DFT results

a (20-21) grain boundary in Ru with C for its roomy atom by r2SCAN (on a learned potential's structure, mesh ang: 28, transmission mesh ang: 130) => specific resistance γ<sub>R</sub> 0.813 fΩ m²
oxygen on a monolayer of Pd on Pt(111), after 100 L of O2 at 300 K by the mean of r2SCAN and BEEF-vdW (remark: a saddle wasn't confirmed) => differential adsorption energy ΔE<sub>diff</sub> of the last O adatoms -1.26 eV, average E<sub>ads</sub> of O -1.25 eV